KGeH$_3$ (P2$_1$/m), indium incorporated on the germanium sublattice, 1 of 6 replaced by HSE03 (remark: doubtful) → calculated largest gap near E$_F$ 1.179 eV